Within r²SCAN, the Ba-Au-Ga compound Ba$_2$Au$_5$Ga$_2$ (P4/mmm, #123) is found to have an electrons per atom (filled shells, Ga 4p) of 2.6 and a band centre from the Fermi level (filled shells, Ga 4p) of -3.11 eV. Within r²SCAN, the Ba-Mg-Pt-In compound Ba$_2$MgPt$_4$In$_3$ (P-4m2, #115) is found to have an electrons per atom (filled shells, In 5p) of 2.3 and a band centre from the Fermi level (filled shells, In 5p) of -2.98 eV. TiMnRhPt (F-43m) was studied in r²SCAN, where its electrons per atom (filled shells, Pt 5d) equals 8.9 and its band centre from the Fermi level (filled shells, Pt 5d) equals -4.47 eV. Within r²SCAN, the Y-Sc compound Y$_3$Sc (P6$_3$/mmc, #194) is found to have an electrons per atom (filled shells, Y 4d) of 2.1, a band centre from the Fermi level (filled shells, Y 4d) of -1.03 eV, an electrons per atom (filled shells, Sc 3d) of 1.6 and a band centre from the Fermi level (filled shells, Sc 3d) of -0.85 eV. Within r²SCAN, CdLaB$_5$O$_{10}$ (P2$_1$/c, #14) is found to have an electrons per atom (filled shells, La 5d) of 1.1, a band centre from the valence band top (filled shells, La 5d) of -2.86 eV, an electrons per atom (filled shells, La 4f) of 0.2, a band centre from the valence band top (filled shells, La 4f) of -1.92 eV, an electrons per atom (filled shells, Cd 4d) of 9.9 and a band centre from the valence band top (filled shells, Cd 4d) of -5.95 eV. the Sc-Pd-Ga compound Sc$_2$PdGa$_2$ (P4/mbm, #127) was studied in r²SCAN, where its electrons per atom (filled shells, Ga 4p) equals 2.5 and its band centre from the Fermi level (filled shells, Ga 4p) equals -2.38 eV. Ba$_3$As$_{14}$ (barium arsenide) (P2$_1$/c, #14) was studied in r²SCAN+rVV10, where its electrons per atom (filled shells, Ba 5p) equals 6.0, its band centre from the valence band top (filled shells, Ba 5p) equals -13.22 eV, its electrons per atom (filled shells, As 4s) equals 1.7, its band centre from the valence band top (filled shells, As 4s) equals -10.22 eV, its electrons per atom (filled shells, As 4p) equals 3.5 and its band centre from the valence band top (filled shells, As 4p) equals -2.73 eV. Within r²SCAN+rVV10, Na$_2$LaAcSe$_4$ (sodium lanthanum actinium selenide) (P2/m, #10) is found to have an electrons per atom (filled shells, Se 4p) of 4.8 and a band centre from the valence band top (filled shells, Se 4p) of -1.16 eV. Within r²SCAN, Y2RhIrSi2 (Pmc21) is found to have an electrons per atom (filled shells, Y 4d) of 2.1, a band centre from the Fermi level (filled shells, Y 4d) of -2.70 eV, an electrons per atom (filled shells, Rh 4d) of 8.4, a band centre from the Fermi level (filled shells, Rh 4d) of -2.91 eV, an electrons per atom (filled shells, Ir 5d) of 8.0 and a band centre from the Fermi level (filled shells, Ir 5d) of -3.24 eV. the Pd-Cu-Ga compound Pd$_2$CuGa (Fm-3m, #225) was studied in r²SCAN, where its electrons per atom (filled shells, Ga 4p) equals 2.3 and its band centre from the Fermi level (filled shells, Ga 4p) equals -4.06 eV. Ca2IrPd3Ga4 (P-4m2) was studied in r²SCAN, where its electrons per atom (filled shells, Ga 4p) equals 2.3 and its band centre from the Fermi level (filled shells, Ga 4p) equals -3.10 eV. Within r²SCAN, Mg$_3$AsN (R-3c, #167) is found to have an electrons per atom (filled shells, As 4s) of 1.8, a band centre from the valence band top (filled shells, As 4s) of -10.39 eV, an electrons per atom (filled shells, As 4p) of 5.0, a band centre from the valence band top (filled shells, As 4p) of -2.16 eV, an electrons per atom (filled shells, N 2p) of 5.1 and a band centre from the valence band top (filled shells, N 2p) of -2.97 eV. Within r²SCAN, Sc$_3$NSe (Cmcm, #63) is found to have an electrons per atom (filled shells, Sc 3d) of 1.8, a band centre from the Fermi level (filled shells, Sc 3d) of -2.10 eV, an electrons per atom (filled shells, N 2p) of 4.2, a band centre from the Fermi level (filled shells, N 2p) of -4.17 eV, an electrons per atom (filled shells, Se 4p) of 4.6 and a band centre from the Fermi level (filled shells, Se 4p) of -5.28 eV. C$_{24}$H$_{34}$N$_4$NiS$_4$ (P-1, #2) was studied in r²SCAN+rVV10, where its electrons per atom (filled shells, C 2p) equals 2.8, its band centre from the valence band top (filled shells, C 2p) equals -5.81 eV, its electrons per atom (filled shells, S 3p) equals 4.3 and its band centre from the valence band top (filled shells, S 3p) equals -3.29 eV. Ti$_2$WGe$_2$ (titanium tungsten germanide) (P4/mbm, #127) was studied in r²SCAN, where its electrons per atom (filled shells, Ge 4p) equals 3.0 and its band centre from the Fermi level (filled shells, Ge 4p) equals -4.02 eV. Within r²SCAN, the Sc-Ru-Pt-Ga compound Sc$_3$RuPt$_2$Ga$_3$ (P-62m, #189) is found to have an electrons per atom (filled shells, Sc 3d) of 1.8, a band centre from the Fermi level (filled shells, Sc 3d) of -2.47 eV, an electrons per atom (filled shells, Ru 4d) of 7.5, a band centre from the Fermi level (filled shells, Ru 4d) of -2.17 eV, an electrons per atom (filled shells, Pt 5d) of 9.0 and a band centre from the Fermi level (filled shells, Pt 5d) of -3.79 eV. Within r²SCAN+rVV10, Bi$_4$Ca$_{12}$PN$_3$ (Im-3m, #229) is found to have an electrons per atom (filled shells, N 2p) of 4.9 and a band centre from the valence band top (filled shells, N 2p) of -2.07 eV. Ta3GaB2 (P63/mmc) was studied in r²SCAN, where its electrons per atom (filled shells, Ta 5d) equals 3.9, its band centre from the Fermi level (filled shells, Ta 5d) equals -3.01 eV, its electrons per atom (filled shells, Ga 4s) equals 1.2, its band centre from the Fermi level (filled shells, Ga 4s) equals -6.29 eV, its electrons per atom (filled shells, Ga 4p) equals 2.2 and its band centre from the Fermi level (filled shells, Ga 4p) equals -2.79 eV. AgSnSe (silver tin selenide) (P2$_1$/c, #14) was studied in r²SCAN+rVV10, where its electrons per atom (filled shells, Se 4p) equals 4.6 and its band centre from the Fermi level (filled shells, Se 4p) equals -3.54 eV. La$_4$SiTe$_2$Se (P2/m, #10) was studied in r²SCAN+rVV10, where its electrons per atom (filled shells, Te 5s) equals 1.6, its band centre from the Fermi level (filled shells, Te 5s) equals -11.87 eV, its electrons per atom (filled shells, Te 5p) equals 4.4, its band centre from the Fermi level (filled shells, Te 5p) equals -3.57 eV, its electrons per atom (filled shells, Se 4p) equals 4.5 and its band centre from the Fermi level (filled shells, Se 4p) equals -4.25 eV. RuLaAsF (P4/nmm, #129) was studied in r²SCAN, where its electrons per atom (filled shells, As 4s) equals 1.5, its band centre from the Fermi level (filled shells, As 4s) equals -12.05 eV, its electrons per atom (filled shells, As 4p) equals 3.5, its band centre from the Fermi level (filled shells, As 4p) equals -4.30 eV, its electrons per atom (filled shells, F 2p) equals 5.5 and its band centre from the Fermi level (filled shells, F 2p) equals -7.67 eV. ZnVO3 (Pnma) was studied in r²SCAN+U, where its electrons per atom (filled shells, Zn 3d) equals 9.9, its band centre from the valence band top (filled shells, Zn 3d) equals -5.50 eV, its electrons per atom (filled shells, V 3d) equals 2.9, its band centre from the valence band top (filled shells, V 3d) equals -3.46 eV, its electrons per atom (filled shells, O 2p) equals 5.1 and its band centre from the valence band top (filled shells, O 2p) equals -3.77 eV. Within r²SCAN, PbAlF5 (I4/m) is found to have an electrons per atom (filled shells, F 2p) of 5.7 and a band centre from the valence band top (filled shells, F 2p) of -2.43 eV. Within r²SCAN, MnPt6Zn (P4/mmm) is found to have an electrons per atom (filled shells, Mn 3d) of 5.5, a band centre from the Fermi level (filled shells, Mn 3d) of -2.84 eV, an electrons per atom (filled shells, Pt 5d) of 9.0, a band centre from the Fermi level (filled shells, Pt 5d) of -3.43 eV, an electrons per atom (filled shells, Zn 3d) of 10 and a band centre from the Fermi level (filled shells, Zn 3d) of -7.15 eV. Within r²SCAN, Cu3(P2O7)2 (P21/c) is found to have an electrons per atom (filled shells, Cu 3d) of 9.0, a band centre from the Fermi level (filled shells, Cu 3d) of -2.84 eV, an electrons per atom (filled shells, P 3p) of 1.1, a band centre from the Fermi level (filled shells, P 3p) of -6.04 eV, an electrons per atom (filled shells, O 2p) of 5.0 and a band centre from the Fermi level (filled shells, O 2p) of -3.75 eV. C$_{18}$H$_{20}$CuN$_6$O$_{10}$ (P-1, #2) was studied in r²SCAN+rVV10, where its electrons per atom (filled shells, Cu 3d) equals 9.2, its band centre from the valence band top (filled shells, Cu 3d) equals -2.18 eV, its electrons per atom (filled shells, C 2p) equals 2.4, its band centre from the valence band top (filled shells, C 2p) equals -5.91 eV, its electrons per atom (filled shells, O 2p) equals 4.7 and its band centre from the valence band top (filled shells, O 2p) equals -4.00 eV. Within r²SCAN+rVV10, KSn$_5$Br$_{11}$ (potassium tin bromide) (C2/m, #12) is found to have an electrons per atom (filled shells, K 3p) of 6.0, a band centre from the valence band top (filled shells, K 3p) of -13.74 eV, an electrons per atom (filled shells, Sn 5s) of 1.9, a band centre from the valence band top (filled shells, Sn 5s) of -5.12 eV, an electrons per atom (filled shells, Sn 5p) of 1.5 and an electrons per atom (filled shells, Br 4p) of 5.4. Within r²SCAN+U, InCoTeO$_6$ (P312, #149) is found to have an electrons per atom (filled shells, Co 3d) of 7.1, a band centre from the valence band top (filled shells, Co 3d) of -2.09 eV, an electrons per atom (filled shells, In 5s) of 0.5, a band centre from the valence band top (filled shells, In 5s) of -5.77 eV, an electrons per atom (filled shells, In 5p) of 0.7 and a band centre from the valence band top (filled shells, In 5p) of -4.27 eV. Within r²SCAN, AmSrLiTeO$_6$ (Pc, #7) is found to have an electrons per atom (filled shells, Te 5p) of 1.2, a band centre from the valence band top (filled shells, Te 5p) of -6.56 eV, an electrons per atom (filled shells, O 2p) of 5.0 and a band centre from the valence band top (filled shells, O 2p) of -3.59 eV. Within r²SCAN+rVV10, C$_{12}$H$_{12}$BrNO$_5$ (P2$_1$, #4) is found to have an electrons per atom (filled shells, N 2p) of 1.9, a band centre from the valence band top (filled shells, N 2p) of -7.62 eV, an electrons per atom (filled shells, Br 4p) of 5.0 and a band centre from the valence band top (filled shells, Br 4p) of -2.06 eV. the Hf-Ni-Rh-Ir compound HfNiRhIr (Pmmm, #47) was studied in r²SCAN, where its electrons per atom (filled shells, Hf 5d) equals 3.0, its band centre from the Fermi level (filled shells, Hf 5d) equals -3.17 eV, its electrons per atom (filled shells, Ni 3d) equals 8.8, its band centre from the Fermi level (filled shells, Ni 3d) equals -1.83 eV, its electrons per atom (filled shells, Rh 4d) equals 8.3 and its band centre from the Fermi level (filled shells, Rh 4d) equals -2.80 eV. Within r²SCAN+rVV10, the Ba-Zn-Ga compound Ba$_4$ZnGa (P4/mmm, #123) is found to have an electrons per atom (filled shells, Ga 4p) of 3.0 and a band centre from the Fermi level (filled shells, Ga 4p) of -0.97 eV.